crystal, case, functional, remark, energy of the defect at the boundary minus that of the same defect in bulk NiAl [eV]
diffusion of the Al vacancy along the coincidence interface of NiAl(110) with O-terminated α-quartz SiO2(0001), "domain-matched at 15:8 surface unit cells, 30° twist, SiO2 carrying strains of 2.9% and 0.8%", DFT (PBEsol), the same calculation in r2SCAN missed its lab check; an idealized interface, -1.22
Σ5 (310)[001] symmetric tilt grain-boundary diffusion of interstitial F in CsCl-type NiAl, -, RPBE, not checked against measurements, -2.04